Calculated properties

Sc-doped rutile TiO2 with 2 Sc replacing Ti and 1 O vacancy per 8 formula units, most stable of the arrangements considered, (110) epilayer, +2% equibiaxial strain, symmetry Imm2, ideal rutile lattice directions, a no longer than b by DFT (LDA) (remark: the same calculation in r2SCAN+rVV10 missed its lab check; functionals disagree on whether it's polar; for one orientation of the dopants; r2SCAN+rVV10 missed a lab check of how strain shifts anatase's soft mode; undoped rutile TiO2 comes out much too soft) => soft-mode frequency along a 119 cm-1, soft-mode frequency along b 119 cm-1, soft-mode frequency along c 205 cm-1, soft-mode share of the ionic permittivity along a 0.60, soft-mode share of the ionic permittivity along b 0.60, soft-mode share of the ionic permittivity along c 0.21
rutile-type TiO2–ZrO2 superlattice with (110) interfaces, space group P-1, 2 cation layers alternating with 2, stress-free, rutile prototype axes with b ≥ a by DFT (LDA) (remark: the same calculation in r2SCAN+rVV10 missed its lab check; undoped rutile TiO2 comes out much too soft) => soft-mode frequency along a 171 cm-1, soft-mode frequency along b 155 cm-1, soft-mode frequency along c 85 cm-1, soft-mode share of the ionic permittivity along a 0.46, soft-mode share of the ionic permittivity along b 0.10, soft-mode share of the ionic permittivity along c 0.27
Al-doped rutile TiO2 with 2 Al replacing Ti and 1 O vacancy per 8 formula units, (101) epilayer commensurately strained on RuO2, most stable atomic arrangement identified, sp. gr. P1, crystallographic axes of ideal rutile by r2SCAN+rVV10 (remark: this method missed its lab check; r2SCAN+rVV10 missed a lab check of how strain shifts anatase's soft mode; undoped rutile TiO2 comes out much too soft) => soft-mode frequency along a 276 cm-1, soft-mode frequency along b 276 cm-1, soft-mode frequency along c 129 cm-1, soft-mode share of the ionic permittivity along a 0.16, soft-mode share of the ionic permittivity along b 0.15, soft-mode share of the ionic permittivity along c 0.18
NaCl-type SrO–BaO superlattice with (001) orientation, alternating 2 and 2 cation layers, zero stress, space group P4/nmm, pseudocubic axes with a ≤ b by DFT-PBEsol (remark: the same calculation in r2SCAN+rVV10 missed its lab check) => soft-mode frequency along a 126 cm-1, soft-mode frequency along b 126 cm-1, soft-mode frequency along c 116 cm-1, soft-mode share of the ionic permittivity along a 0.81, soft-mode share of the ionic permittivity along b 0.81, soft-mode share of the ionic permittivity along c 0.68